First-principles data

Crystal, Space group, Method, Result
TiGe3, #51, r²SCAN, theoretical density 6.25 g/cc; decomposition energy ΔEd (compound minus competing phases) 81 meV/atom; E_coh 4.33 eV atom⁻¹; DOS at EF 0.25 per eV per atom
NaAlH4, Imma, r²SCAN, average energy required to remove all H2 0.62 eV per molecule; theoretical gravimetric H2 release capacity 7.47 %